First-principles data

r2SCAN+rVV10 run on CaIn₂Se₄ (100) surface [Pnma] finished: valence band maximum below the vacuum level = 5.33 eV
HSE run on indium monoselenide (InSe) [Pnnm] finished: theoretical energy band gap = 1.81 eV [experimental value: InSe (phase not stated): band gap = 1.25 eV]
HSE run on CsZn₅GaS₇ [Pmn2₁] finished: theoretical energy band gap = 2.11 eV
r2SCAN+rVV10 run on Ba₂LuGa₃O₈ [P4/mmm] finished: formation energy from the elements = -2.72 eV atom⁻¹
r2SCAN+rVV10 run on TlGeCl₃ [P2₁2₁2₁] finished: formation energy from the elements = -1.09 eV atom⁻¹
r²SCAN run on SmCuAl₃ (001) surface [P4/nmm] finished: E_vac − EF = 3.00 eV
r²SCAN run on NiCu3Al8 [Pm-3m] finished: bulk modulus K = 111 GPa
r²SCAN run on Co₅Ni₃ [Cmmm] finished: shear modulus G = 73 GPa, elastic modulus (E) = 197 GPa
r2SCAN+rVV10 run on SrPdO3 [Pbca] finished: weighted surface energy of the Wulff shape = 1.00 J/m^2, dominant facet family's share of the equilibrium crystal shape (ECS) area = 47 %, flatness of the Wulff construction = 1.07, degree of elongation of the equilibrium particle shape = 2.7, degree of sphericity of the equilibrium crystal habit = 0.82, formation energy ΔEf for a 5 nm crystallite = -1.569 eV atom⁻¹
PET-MAD, by classical dynamics run on LiPdIn₂ [Fm3̄m], temperature: 1200 finished: mean linear thermal expansion coefficient from 300 to 1200 K by molecular dynamics with a universal interatomic potential = 31.3 ppm/K
r2SCAN+rVV10 run on Cs₂AgNdCl₆ (100) surface [Fm3̄m] finished: specific surface energy = 0.30 J/m^2
r²SCAN run on UZr₃C₄ (101̄) surface [P2/c] (remark: on (10−1), N next to U, H to C and U) finished: DFT-r2SCAN reaction barrier for NH₃ dissociation from the adsorbed molecular precursor = 0.72 eV, DFT-r2SCAN transition-state energy for bond cleavage in NH₃ = -0.06 eV